Task: estimate the DFT (r2SCAN) result for Rb2Sn(IO3)6 [R-3].
Answer: high-frequency dielectric constant 3.73, ionic contribution to the dielectric constant 7.47, refractive index 1.93, Δn 0.023, optical reflectivity at photon energies below E<sub>g</sub> 0.101 and clamped-ion polarisability 50.4 Å³ per formula unit

Q: What does hybrid DFT (HSE06) give for Zn<sub>2</sub>SnSiN<sub>4</sub> [I-4]?
A: The high-frequency dielectric constant is 5.29, the refractive index is 2.30, the Δn is 0.011, the optical reflectivity at photon energies below E<sub>g</sub> is 0.155 and the clamped-ion polarisability is 13.2 Å³ per formula unit.

Task: estimate the DFT (r2SCAN) result for BaPt<sub>4</sub>As<sub>6</sub> [C2/c].
Answer: high-frequency dielectric constant 19.9, ionic contribution to the dielectric constant 4.85, refractive index 4.46, Δn 0.120, optical reflectivity at photon energies below E<sub>g</sub> 0.402 and clamped-ion polarisability 45.6 Å³ per formula unit

Task: estimate the DFT (r2SCAN) result for La3ReO8 [Cmcm] (remark: has imaginary modes).
Answer: high-frequency dielectric constant 5.22, refractive index 2.28, Δn 0.051, optical reflectivity at photon energies below E<sub>g</sub> 0.153, clamped-ion polarisability 23.5 Å³ per formula unit and maximum polar LO phonon wavenumber 840 cm^-1

Task: estimate the DFT (r2SCAN) result for Ga5P3Se3 [Pmm2].
Answer: high-frequency dielectric constant 8.18, ionic contribution to the dielectric constant 2.77, refractive index 2.86, Δn 0.008, optical reflectivity at photon energies below E<sub>g</sub> 0.232 and clamped-ion polarisability 41.5 Å³ per formula unit

Task: estimate the hybrid DFT (HSE06) result for MnSiO3 [C2/c].
Answer: high-frequency dielectric constant 3.00, refractive index 1.73, Δn 0.032, optical reflectivity at photon energies below E<sub>g</sub> 0.072 and clamped-ion polarisability 5.55 Å³ per formula unit
In the lab, MnSiO3 (rhodonite, P-1) shows a refractive index of 1.733 (at 589 nm) and a size of the birefringence of 0.011 (single crystal, at 589 nm).

Task: estimate the hybrid DFT (HSE06) result for Ca<sub>2</sub>LaVN<sub>4</sub> [Pmn2<sub>1</sub>].
Answer: high-frequency dielectric constant 5.40, refractive index 2.32, Δn 0.153, optical reflectivity at photon energies below E<sub>g</sub> 0.159 and clamped-ion polarisability 18.8 Å³ per formula unit

Task: estimate the DFT (r2SCAN) result for Hf<sub>3</sub>Pd<sub>4</sub>Bi<sub>4</sub> [I-42m].
Answer: high-frequency dielectric constant 21.6, ionic contribution to the dielectric constant 3.27, refractive index 4.65, Δn 0.114, optical reflectivity at photon energies below E<sub>g</sub> 0.417 and clamped-ion polarisability 55.1 Å³ per formula unit

Task: estimate the hybrid DFT (HSE06) result for CdRhF<sub>6</sub> [R-3].
Answer: high-frequency dielectric constant 2.73, refractive index 1.65, Δn 0.035, optical reflectivity at photon energies below E<sub>g</sub> 0.060 and clamped-ion polarisability 9.55 Å³ per formula unit

Q: What does r²SCAN and r²SCAN+rVV10 give for ZnPSeS<sub>2</sub> [C2/m]?
A: The high-frequency dielectric constant is 6.45, the ionic contribution to the dielectric constant is 7.68, the refractive index is 2.54, the Δn is 0.618, the optical reflectivity at photon energies below E<sub>g</sub> is 0.189 and the clamped-ion polarisability is 16.2 Å³ per formula unit.

Q: What does r²SCAN and r²SCAN+rVV10 give for Ag<sub>2</sub>CuVTe<sub>4</sub> [P-42m]?
A: The high-frequency dielectric constant is 9.07, the ionic contribution to the dielectric constant is 0.97, the refractive index is 3.01, the Δn is 0.191, the optical reflectivity at photon energies below E<sub>g</sub> is 0.251 and the clamped-ion polarisability is 40.5 Å³ per formula unit.

Task: estimate the r²SCAN+rVV10 and HSE06 result for Fe<sub>2</sub>SeS [P4mm].
Answer: high-frequency dielectric constant 11.5, ionic contribution to the dielectric constant 0.43, refractive index 3.39, Δn 1.672, optical reflectivity at photon energies below E<sub>g</sub> 0.296 and clamped-ion polarisability 14.6 Å³ per formula unit

Task: estimate the DFT (r2SCAN) result for Ag<sub>2</sub>Sc<sub>2</sub>TiS<sub>6</sub> [P-31m].
Answer: high-frequency dielectric constant 11.4, ionic contribution to the dielectric constant 23.7, refractive index 3.38, Δn 0.146, optical reflectivity at photon energies below E<sub>g</sub> 0.296 and clamped-ion polarisability 40.0 Å³ per formula unit

Task: estimate the r²SCAN and r²SCAN+rVV10 result for Ca<sub>2</sub>MgBiSb [Cmc2<sub>1</sub>].
Answer: high-frequency dielectric constant 10.3, ionic contribution to the dielectric constant 9.17, refractive index 3.21, Δn 0.059, optical reflectivity at photon energies below E<sub>g</sub> 0.276 and clamped-ion polarisability 27.1 Å³ per formula unit

Q: What does DFT (r2SCAN) give for Ca<sub>2</sub>Pd(PO<sub>4</sub>)<sub>2</sub> [C2/m]?
A: The high-frequency dielectric constant is 3.13, the ionic contribution to the dielectric constant is 10.4, the refractive index is 1.77, the Δn is 0.171, the optical reflectivity at photon energies below E<sub>g</sub> is 0.077 and the clamped-ion polarisability is 16.9 Å³ per formula unit.

Task: estimate the DFT (r2SCAN) result for AgP2 [P21/c].
Answer: high-frequency dielectric constant 12.6, ionic contribution to the dielectric constant 0.92, refractive index 3.55, Δn 0.235, optical reflectivity at photon energies below E<sub>g</sub> 0.314 and clamped-ion polarisability 10.8 Å³ per formula unit